Calculated properties

formula; symmetry; system; method; remark; result
monoclinic IrTe2; C2/m; -; DFT-r2SCAN; -; Te–neighbour distance averaged over the 3 closest atoms 2.671 Å
Al4GeO8; C2/m; (001) surface, 15.2 Å film; DFT-r2SCAN; -; surface energy γ 1.74 J/m²
tetragonal ThCu2Si2; I4/mmm; neutral Cu_i, vs. pure elements, 25 atoms/cell; AM05; doubtful: it includes the strain energy of another functional's geometry; formation energy E_f 2.97 eV
monoclinic VWSi4; C2/m; -; DFT-PBE; -; DOS within ~0.2 eV of EF 0.336 states/eV per atom